Simulation summary

When P63mc 4H-SiC with 2.78% S occupancy of the Si sublattice (1.3×10²¹ cm⁻³) (neutral dopants in a periodic cell, on a hexagonal site adjacent to 4 C, pure-host r2SCAN lattice, site symmetry m, spin-orbit coupling excluded) is calculated with LAK on r2SCAN geometries (remark: not checked against measurements; another form is close in energy, and other methods may prefer it), the computed Ē(S s, gap) − E<sub>V</sub> is 2.95 eV, the computed lower edge of the S s gap level relative to the VBM is 2.53 eV, the computed S s in-gap band maximum above the valence-band maximum is 3.21 eV, the occupancy of the S s gap level is 0.0 % and the S-projected weight of the S s-derived gap state is 30 %.